DFT results

Formula & Case & Method & Remark & Lower limit of log10 of the uptake rate on TiN(100) over that on Al$_2$O$_3$ at 250 °C & Lower limit of log10 of the uptake rate on TiN(100) over that on Al$_2$O$_3$ at 350 °C & Upper-bound log10 uptake-rate ratio TiN(100)/Al$_2$O$_3$ at 250 °C & Upper-bound log10 uptake-rate ratio TiN(100)/Al$_2$O$_3$ at 350 °C \\
\hline
bare (100) face of TiN vs. amorphous Al$_2$O$_3$ with 7.2 OH per nm² & initial uptake of bis(tert-butylimido)bis(dimethylamido)molybdenum after the inhibitor 3-hexyne (100 Pa; a full layer wherever it stays), precursor partial pressure 10 Pa & transition-state theory on r²SCAN+rVV10 (no better than guessing on published processes) & this method missed its lab check on sticking probabilities; first steps on ideal surfaces, not a film's selectivity; one patch of a glass that a learned potential made; the limits are for a further step that takes 1 s or no time; the slab has a lower form; this approach missed its lab check on selectivity; uptake on TiN(100) is rough & -26.3 & -25.2 & -25.3 & -22.4 \\